DFT results

Task: estimate the GGA-PBEsol result for a neutral Zn vacancy in Ti2RuZn (P4/mmm) (32-atom cell, from the pure elements).
Answer: defect formation energy 1.9 eV

Q: What does HSE give for a neutral Ag antisite on the Mg site in Mg2Sc3Ag3 (#2) (32-atom cell, from the pure elements) (remark: doubtful: it includes the strain energy of another functional's geometry)?
A: The defect formation energy is -0.2 eV.

Q: What does GAM give for a neutral missing C atom (site 2 of 2) in Nb5C4N (#166) (40-atom cell, from the pure elements) (remark: doubtful: it includes the strain energy of another functional's geometry)?
A: The defect formation energy is -1.1 eV.

Q: What does HSE give for a neutral Au antisite on the Al site in MnAu2Al (#194) (32-atom cell, from the pure elements) (remark: doubtful: it includes the strain energy of another functional's geometry)?
A: The defect formation energy is 1.2 eV.

Task: estimate the GGA-PBEsol result for a neutral missing Zr atom in a sheet of ZrI2 (zirconium(II) iodide) (36-atom cell, I-rich).
Answer: defect formation energy -1.9 eV

Task: estimate the r2SCAN+SOC result for a neutral missing Cu atom in Y5AgCu2 (#140) (32-atom cell, from the pure elements) (remark: doubtful: it includes the strain energy of another functional's geometry).
Answer: defect formation energy 1.1 eV

Q: What does GGA-PBEsol give for a neutral missing Al atom in ordered In0.25Ga0.5Al0.25As (#6) (32-atom cell, from the pure elements)?
A: The defect formation energy is 3.3 eV.

Task: estimate the GGA-PBEsol result for a neutral W-on-Ta antisite (next to 9 Ta and 5 W) in Ta4W3 (I4/mmm) (35-atom cell, W-rich).
Answer: defect formation energy -0.3 eV

Task: estimate the HSE result for a neutral missing Zr atom (8-fold site) in Zr5Ge3O (#193) (36-atom cell, from the pure elements) (remark: doubtful: it includes the strain energy of another functional's geometry).
Answer: defect formation energy 2.8 eV

Task: estimate the r2SCAN+rVV10 result for a neutral Al antisite on the Ge site in Ni9AlGe2 (#123) (48-atom cell, from the pure elements) (remark: doubtful: it includes the strain energy of another functional's geometry).
Answer: defect formation energy -0.6 eV

Q: What does PET-OMat-S (machine-learned potential) give for a neutral Hg vacancy (site 2 of 6) in CdHg6Te7 (P1) (28-atom cell, from the pure elements)?
A: The defect formation energy is 1.5 eV.

Task: estimate the HSE result for a neutral missing N atom in ScHf4N4 (#87) (36-atom cell, from the pure elements) (remark: doubtful: it includes the strain energy of another functional's geometry).
Answer: defect formation energy 3.8 eV